[r²SCAN] Mg2Pd3Sn2 (R3m): second-order elastic constant C11 = 161 GPa, second-order elastic constant C12 = 88.3 GPa, second-order elastic constant C13 = 64.6 GPa, second-order elastic constant C33 = 171 GPa, second-order elastic constant C44 = 36.1 GPa, second-order elastic constant C14 = -13.8 GPa
[r2SCAN+rVV10] PdTiTe4 (P2/m): second-order elastic constant C11 = 34.9 GPa, second-order elastic constant C12 = 25.4 GPa, second-order elastic constant C13 = 30.4 GPa, second-order elastic constant C22 = 85.8 GPa, second-order elastic constant C23 = 27.1 GPa, second-order elastic constant C33 = 75.8 GPa